{"formula": "tetragonal Ba8Sb5S", "sg": "I-4", "xc": "r2SCAN+rVV10", "remark": "metallic, and in good metals electrons carry most of the heat", "bulk over shear modulus": 1.91, "longitudinal sound speed [km/s]": 3.12, "transverse sound speed [km/s]": 1.73, "mean sound speed [km/s]": 1.93, "Debye temperature [K]": 169, "minimum lattice thermal conductivity [W/(m K)]": 0.32}
{"formula": "high-temperature LiBH4", "xc": "DFT (r2SCAN)", "nearest neighbours (B–H) [Å]": 1.21, "nearest neighbours (Li–H) [Å]": 1.88}
{"formula": "Na10Co4O9", "sg": "P-1", "xc": "r2SCAN+U", "theoretical least direct gap [eV]": 2.21}
{"formula": "tetragonal ZnSb2", "sg": "P43212", "xc": "r2SCAN+rVV10", "shear modulus [GPa]": 24.4, "Young's modulus [GPa]": 62.5, "Poisson ratio": 0.28, "density [g/cm³]": 5.58, "hydrostatic bulk modulus [GPa]": 46.9, "universal anisotropy index": 0.31}
{"formula": "monoclinic Mn3Ti3Sn2O16", "sg": "Cm", "xc": "r2SCAN+U", "mean Bader basin volume (Mn) [Å³]": 6.8, "mean Bader basin volume (Ti) [Å³]": 6.8, "mean Bader basin volume (Sn) [Å³]": 10.1, "mean Bader basin volume (O) [Å³]": 13.4}
{"formula": "hexagonal BaVSe3", "xc": "DFT (r2SCAN)", "magnetic moment [μB/atom]": 0.20}
{"formula": "orthorhombic TiPtP", "sg": "Pnma", "xc": "DFT (r2SCAN)", "field gradient Vzz (Ti) [×10²¹ V/m²]": -3.36, "field gradient's asymmetry (Ti)": 0.65, "quadrupole coupling size (Ti) [MHz]": 20.1, "highest NQR line (Ti) [MHz]": 4.11, "field gradient Vzz (P) [×10²¹ V/m²]": -3.16, "field gradient's asymmetry (P)": 0.90}
{"formula": "CsBiGeCl6", "sg": "P312", "xc": "r2SCAN shifted to the HSE06 gap + SOC", "refractive index at long wavelengths": 1.90, "electronic permittivity": 3.61, "refractive index at 589 nm": 1.98, "birefringence at long wavelengths": 0.018, "birefringence at 589 nm": 0.025, "Abbe number": 15}
{"formula": "monoclinic C11H10N2O", "sg": "Cc", "xc": "r2SCAN+rVV10", "field gradient Vzz (O) [×10²¹ V/m²]": -14.1, "field gradient's asymmetry (O)": 0.28, "quadrupole coupling size (O) [MHz]": 8.74, "highest NQR line (O) [MHz]": 2.58}
{"formula": "monoclinic La8Ni2Ru", "sg": "C2/m", "xc": "DFT (r2SCAN)", "quadrupole coupling size (Ru) [MHz]": 24.1, "highest NQR line (Ru) [MHz]": 6.93}
{"formula": "tetragonal TiPd5Al2", "sg": "I4/mmm", "xc": "DFT (r2SCAN)", "states at the Fermi level [per eV per atom]": 0.35}
{"formula": "triclinic KCu2TiCl8", "sg": "P-1", "xc": "r2SCAN+U+rVV10", "hole mass (at 4° from the normal to the bc plane) [m_e]": 2.4, "hole mass (along c) [m_e]": 6.4}
{"formula": "chalcopyrite CuBSe2", "xc": "DFT (r2SCAN)", "mean Bader basin volume (Cu) [Å³]": 14.1, "mean Bader basin volume (B) [Å³]": 7.1, "mean Bader basin volume (Se) [Å³]": 23.2}
{"formula": "orthorhombic AgAu4Al", "sg": "Cmmm", "xc": "DFT (r2SCAN)", "formation energy [eV/atom]": -0.17}
{"formula": "orthorhombic TiAuB", "sg": "Cmcm", "xc": "DFT (r2SCAN)", "volume [Å³/atom]": 12.6}
{"formula": "tetragonal Mg2Pd2In", "sg": "P4/mbm", "xc": "DFT (r2SCAN)", "plasma frequency [eV]": 6.39, "rms Fermi velocity [×10⁵ m/s]": 8.77, "resistivity times mean free path [×10⁻¹⁶ Ω m²]": 11.4, "lowest plasma frequency [eV]": 6.13, "highest plasma frequency [eV]": 6.51, "resistivity times mean free path along best axis [×10⁻¹⁶ Ω m²]": 11.2}
{"formula": "triclinic C12H16FNO4", "sg": "P-1", "xc": "hybrid DFT (HSE06)", "theoretical least direct gap [eV]": 4.71, "theoretical band gap with spin-orbit coupling [eV]": 4.71}
{"formula": "monoclinic Tl3NpF7", "sg": "Cm", "xc": "hybrid DFT (HSE06)", "theoretical band gap [eV]": 4.08}
{"formula": "monoclinic Sc2V3Si4", "sg": "P21/c", "xc": "DFT (r2SCAN)", "volume [Å³/atom]": 14.8}
{"formula": "cubic Ba4AuSe3", "sg": "Pm-3m", "xc": "r2SCAN+rVV10", "formation energy [eV/atom]": -1.90}
{"formula": "rhombohedral La6RuRhPt2", "sg": "R3", "xc": "DFT (r2SCAN)", "interband ε2 (3 eV)": 13, "interband ε2 (5 eV)": 7.5}
{"formula": "tetragonal Sc2ZrInO", "sg": "P4/mmm", "xc": "DFT (r2SCAN)", "states at the Fermi level per eV per atom of its element (Sc 3d)": 0.79, "states at the Fermi level per eV per atom of its element (Zr 4d)": 1.28, "states at the Fermi level per eV per atom of its element (In 5s)": 0.002, "states at the Fermi level per eV per atom of its element (In 5p)": 0.079, "states at the Fermi level per eV per atom of its element (O 2p)": 0.078}
{"formula": "La2MgPt3Al4", "sg": "P-4m2", "xc": "DFT (r2SCAN)", "bulk modulus [GPa]": 105}
{"formula": "tetragonal Cs2HfIBr5", "sg": "I4mm", "xc": "r2SCAN+rVV10", "distance to the next valence band [eV]": 0.00}
{"formula": "trigonal Ba3LaNb2O9", "sg": "P-3m1", "xc": "DFT (r2SCAN)", "magnetisation [T]": 0.017, "spin polarisation at Fermi level [%]": 7}
{"formula": "orthorhombic La3Pd2Zn2Si4", "sg": "Immm", "xc": "DFT (r2SCAN)", "nearest neighbours (Si–Si) [Å]": 2.38, "nearest neighbours (Zn–Si) [Å]": 2.43, "nearest neighbours (Pd–Si) [Å]": 2.46, "nearest neighbours (La–Pd) [Å]": 3.24, "nearest neighbours (La–Zn) [Å]": 3.24}
{"formula": "ScCuSn", "sg": "F-43m", "xc": "DFT (r2SCAN)", "remark": "metallic, and in good metals electrons carry most of the heat", "bulk over shear modulus": 1.54, "longitudinal sound speed [km/s]": 5.26, "transverse sound speed [km/s]": 3.11, "mean sound speed [km/s]": 3.44, "Debye temperature [K]": 379, "minimum lattice thermal conductivity [W/(m K)]": 0.87}
{"formula": "cubic ScPdCuAu", "sg": "F-43m", "xc": "DFT (r2SCAN)", "electrons per atom (filled shells, Au 5d)": 9.6, "band centre from the Fermi level (filled shells, Au 5d) [eV]": -5.32}
{"formula": "tetragonal CsNdTa2O7", "sg": "P4/mmm", "xc": "DFT (r2SCAN)", "electron density of states mass [m_e]": 1.2, "effective density of conduction states at 300 K [per cm³]": 3.2e+19, "distance to the next conduction band [eV]": 0.18, "hole mass [m_e]": 2.7, "hole density of states mass [m_e]": 4.8, "effective density of valence states at 300 K [per cm³]": 2.7e+20}
{"formula": "orthorhombic ScMn10Si2", "sg": "Cmcm", "xc": "DFT (r2SCAN)", "site moments (Sc) [μB]": 0.14}
{"formula": "orthorhombic Ag3Bi", "sg": "Pmmn", "xc": "DFT (r2SCAN)", "formation energy [eV/atom]": 0.08}
{"formula": "triclinic C16H9BCl4F2N2O", "sg": "P-1", "xc": "r2SCAN+rVV10", "energy above hull [meV/atom]": 298, "cohesive energy [eV/atom]": 5.18, "density [g/cm³]": 1.72}